## AlAuS<sub>2</sub> (P2/c), (110) face, 12.6 Å film
optPBE-vdW results
remark: doubtful: it includes the strain energy of another functional's geometry
specific surface energy: 0.70 J m-2

## Ba<sub>4</sub>TeSI<sub>2</sub> (Cmmm)
PBEsol results
N(E) within ~0.4 eV of E<sub>F</sub>: 0.374 states/eV per atom

## monoclinic Nb<sub>6</sub>C<sub>5</sub>, Ag replacing Nb (site 2 of 2), 1 in 18
SevenNet-l3i5 (machine-learned potential) results
substitution energy: 4.27 eV

## NiO2, S substituting for O in a sheet, 1 in 24
r2SCAN results
theoretical width of the largest electronic gap close to E<sub>F</sub>: 1.660 eV
theoretical ε(lowest unoccupied) − ε(highest occupied): 1.660 eV

## strontium ruthenium iron germanide SrRuFeGe2 (I-4m2, tetragonal)
r2SCAN results
lattice constant a: 4.063 Å
c-axis length: 11.36 Å

## Ag2SiAs2 (I-42d), (110) surface, 9.6 Å film
r2SCAN results
electron affinity χ: 4.04 eV

## AlZnPdTi (F-43m), neutral Pd-on-Zn antisite defect, 32-atom cell
r²SCAN+SOC results
N(E) within ~0.4 eV of E<sub>F</sub>: 0.473 states/eV per atom

## UB2O6, Be substituting for B in a sheet, 1 in 6
r2SCAN results
remark: doubtful: the cell isn't fully relaxed
theoretical width of the largest electronic gap close to E<sub>F</sub>: 2.282 eV
theoretical ε(lowest unoccupied) − ε(highest occupied): 0.146 eV

## As<sub>14</sub>Au<sub>2</sub>Te<sub>19</sub> (P1), far pair
rVV10 results
remark: doubtful: the cells may differ in a second way, such as a distortion that only some of them made, so their differences needn't come from the stated change
defect–defect interaction energy (negative if attractive): -0.213 eV

## Ti2NbIn (P4/mmm), (110) surface, 9.4 Å film
MS1 results
N(E) within ~0.2 eV of E<sub>F</sub>: 1.255 states/eV per atom

## Ni<sub>2</sub>ZrLaGe<sub>2</sub> (P-3m1), (11-20) face, 4.2 Å film
PET-OMat-S (machine-learned potential) results
specific surface energy: 1.38 J m-2

## Ag<sub>5</sub>Au (P-62m)
r2SCAN results
lattice constant a: 5.007 Å
c-axis length: 4.790 Å